Q: What does r²SCAN give for Mg2AuGe (#123)?
A: The 5d orbital population per Au atom (occupied states) is 9.8, the occupied Au 5d band center relative to the Fermi level is -5.25 eV, the 4s orbital population per Ge atom (occupied states) is 1.8, the occupied Ge 4s band center relative to the Fermi level is -8.17 eV, the 4p orbital population per Ge atom (occupied states) is 3.5 and the occupied Ge 4p band center relative to the Fermi level is -2.97 eV.